* KAgReBr$_{5}$Cl (space group P1, no. 1): r2SCAN magnetic moment 0.33 μB/atom
* (100)-oriented Ca$_{4}$FeO$_{5}$ surface (space group I4/m, no. 87), 3.7-Å-thick slab: r2SCAN magnetic moment 0.40 μB/atom
* SrCrF6 (space group R-3m), (11-20) surface, 7.1 Å film: vdW-DF2 magnetic moment 0.25 μB/atom
* ordered MnAlSi$_{0.5}$Ge$_{0.5}$ (space group Imma, no. 74): r2SCAN magnetic moment 0.65 μB/atom
* (101)-oriented ZrCo$_{2}$Ni$_{4}$ surface (space group I4/mmm, no. 139), 11.0-Å-thick slab: HSE06 magnetic moment 0.85 μB/atom
* (001)-oriented Rh$_{2}$Pd$_{13}$ surface (space group P$\bar{1}$, no. 2), 7.6-Å-thick slab: PBEsol magnetic moment 0.31 μB/atom
* Ni$_{5}$Si (space group Pmmn, no. 59): r2SCAN magnetic moment 0.28 μB/atom
* (110)-oriented Ti$_{2}$MnFe surface (space group P4/mmm, no. 123), 4.1-Å-thick slab: r2SCAN (remark: doubtful) magnetic moment 0.61 μB/atom
* Cr2Ag2SbS6 (space group C2/m): HISS magnetic moment 0.45 μB/atom
* (100)-oriented IrCo$_{2}$Pt surface (space group P4/nmm, no. 129), 3.7-Å-thick slab: PBEsol+SOC magnetic moment 1.08 μB/atom
* (010)-oriented Ca$_{2}$MnBiO$_{6}$ surface (space group C2/m, no. 12), 11.1-Å-thick slab: HSE06 (remark: not the ground state) magnetic moment 0.30 μB/atom
* (001)-oriented CrCo$_{2}$ surface (space group Cmcm, no. 63), 3.9-Å-thick slab: PBEsol (remark: doubtful) magnetic moment 0.16 μB/atom
* Cr2Co5Ir (space group I4/mmm): r2SCAN (remark: doubtful: the cells may be in different spin or electronic states, so their differences needn't come from the stated change) magnetic moment 1.49 μB/atom
* Cr$_{4}$SnS$_{8}$ (space group F$\bar{4}$3m, no. 216): LDA magnetic moment 0.89 μB/atom
* (001)-oriented NiCu surface (space group C2/m, no. 12), 17.0-Å-thick slab: vdW-DF-cx magnetic moment 0.11 μB/atom
* (110)-oriented Hf$_{3}$MnN surface (space group Cmcm, no. 63), 9.3-Å-thick slab: r2SCAN (remark: doubtful) magnetic moment 0.29 μB/atom
* (10$\bar{1}$0)-oriented Zr$_{2}$Co$_{3}$Al surface (space group P6$_{3}$/mmc, no. 194), 4.4-Å-thick slab: r2SCAN+rVV10 magnetic moment 0.48 μB/atom
* Rh$_{4}$NiZn, slab cut parallel to the (100) plane, roughly 13 angstroms thick, using the ordered phase's crystallographic axes, outermost nickel atoms replaced by iron: r2SCAN magnetic moment 0.63 μB/atom
* (111)-oriented Mn$_{2}$Rh$_{6}$B surface (space group Fm$\bar{3}$m, no. 225), 17.9-Å-thick slab: r2SCAN magnetic moment 1.00 μB/atom
* (110)-oriented CoPt$_{5}$Ni$_{4}$ surface (space group P4/mmm, no. 123), 5.7-Å-thick slab: r2SCAN magnetic moment 0.84 μB/atom
* (100)-oriented Co$_{6}$Pd surface (space group I4/mmm, no. 139), 3.8-Å-thick slab: vdW-DF magnetic moment 1.61 μB/atom
* V$_{2}$Ni$_{3}$PtSi$_{6}$ (space group Fmm2, no. 42): r2SCAN magnetic moment 0.16 μB/atom
* (311)-oriented L12 TiCo$_{3}$ surface (space group Pm$\bar{3}$m, no. 221), 6.4-Å-thick slab: PBEsol magnetic moment 0.76 μB/atom
* (11$\bar{2}$0)-oriented FePt$_{2}$Au surface (space group R$\bar{3}$m, no. 166), 8.3-Å-thick slab: r2SCAN+rVV10 magnetic moment 1.01 μB/atom